First-principles data

Task: estimate the RPBE result for orthorhombic SrZrO$_3$ in Pnma, no. 62.
Answer: computed band gap 3.7 eV